Calculated properties

Task: estimate the DD-r2SCAN result for a substitutional C impurity at the O site (CO) in monoclinic zirconia (on the O site with 4 Zr neighbours at a mean 2.21 Å, net spin 1 μB at charge +1 and 0 μB at charge 0, in a metastable form at charge +1) (remark: one charge is never the lowest (negative U); the host also self-traps holes; such values missed their lab check).
Answer: photoluminescence linewidth at 0 K for recombination of a valence-band hole with the defect in charge state 0 0.55 eV

Task: estimate the hybrid DFT (HSE06) result for Cu on Si's site in zinc-blende SiGe in F-43m (an ordered alloy, net spin 1 μB at charge -2 and 0 μB at charge -3) (remark: such values missed their lab check).
Answer: photoluminescence linewidth at 0 K for recombination of a valence-band hole with the defect in charge state -3 0.09 eV

Task: estimate the DD-r2SCAN result for a complex of substitutional Au and interstitial vanadium in diamond cubic silicon in Fd-3m, cubic (net spin 1 μB at charge +1 and 2 μB at charge 0) (remark: may be a broken-symmetry spin state; such values missed their lab check).
Answer: PL FWHM (0 K, electron capture, initial charge +1) 0.05 eV and photoluminescence linewidth at 0 K for recombination of a valence-band hole with the defect in charge state 0 0.07 eV

Task: estimate the hybrid DFT (HSE06) result for a vacancy of B in h-BN in P63/mmc (net spin 1 μB at charge -2 and 0 μB at charge -3, in a metastable form at charge -3) (remark: an unsure charge correction; such values missed their lab check).
Answer: photoluminescence linewidth at 0 K for recombination of a valence-band hole with the defect in charge state -3 0.46 eV

Task: estimate the DFT (r2SCAN) result for the Sn–H complex (Sn_Hf–H_i) in monoclinic hafnium oxide in P21/c, monoclinic (net spin 0 μB at charge -1 and 1 μB at charge -2, in a metastable form at charge -2) (remark: one charge is never the lowest (negative U); the pair isn't bound at some charges; the host also self-traps holes; such values missed their lab check).
Answer: photoluminescence linewidth at 0 K for recombination of a valence-band hole with the defect in charge state -2 0.59 eV

Q: What does DFT (r2SCAN) give for the B–vacancy complex (BAl–VN) in wurtzite aluminum nitride (net spin 0 μB at charge +3 and 1 μB at charge +2) (remark: such values missed their lab check)?
A: The PL FWHM (0 K, electron capture, initial charge +3) is 0.54 eV.

Task: estimate the hybrid DFT (HSE06) result for the Al–Si complex (AlSi–SiN) in β-silicon nitride in P63/m, hexagonal (on the N site with 3 Si neighbours at a mean 1.73 Å, net spin 1 μB at charge +1 and 0 μB at charge 0) (remark: one charge is never the lowest (negative U); the pair isn't bound at some charges; such values missed their lab check).
Answer: PL FWHM (0 K, electron capture, initial charge +1) 0.60 eV and photoluminescence linewidth at 0 K for recombination of a valence-band hole with the defect in charge state 0 0.53 eV

Q: What does DD-r2SCAN give for a substitutional vanadium impurity at the Al site in rhombohedral lanthanum aluminate (net spin 1 μB at charge +1 and 2 μB at charge 0) (remark: such values missed their lab check)?
A: The PL FWHM (0 K, electron capture, initial charge +1) is 0.57 eV.